At the PBEsol on HSE06 geometries level, a B(Si)-P(Si) pair in β-silicon nitride (P63/m, no. 176) (charge -1, spin 1/2, about C1 symmetry, nucleus: N with 1 P at 1.72 Å and 2 Si at 1.74 to 1.75 Å, 1.72 Å from the atom with the most spin) (remark: this charge is never the stable one) shows an isotropic ¹⁴N hfcc of 24.1 MHz, a dipolar hyperfine coupling T of ¹⁴N (A∥ = A_iso + 2T) of 2.87 MHz, an e²Qq/h (¹⁴N) of -2.96 MHz and a N↑ − N↓ in the atom's Voronoi cell of 0.073 electrons.